Simulation summary

We ran rev-vdW-DF2 on the reaction RuO(EtCp)* → Ru(EtCp)* + O* on Ru(0001) and found that its Ru-O distance in the transition state (breaking bond) is 2.63 Å, its magnitude of the transition state's imaginary frequency (rigid slab) is 90 cm-1, its net Bader charge on the adsorbate in the transition state is -0.60 e and its zero-point correction to the forward barrier is -0.01 eV.